First-principles data

CdHg2S3 [C2], neutral vacancy on the S sublattice (V_S) (3-fold site), 24-atom simulation cell, with respect to the elemental phases | rVV10 | energy of formation 1.53 eV
CrIr4, (110) thin film, approximately 8 Å thick, {210} in cubic notation, with nickel replacing the outermost iridium | PBEsol | workfunction 4.92 eV